Simulation summary

Q: What does r2SCAN+rVV10 on rev-vdW-DF2 geometries give for an ordered monolayer of the amine C10H6F17N (R-NH2 → RNH2*, R = 1H,1H,2H,2H-perfluorodecyl) on clean α-Al2O3(0001) surface (remark: this kind of calculation missed its lab check)?
A: The surface coverage that minimizes the energy per molecule (out of 2.04, 2.56 and 3.41) is 2.04 molecules/nm².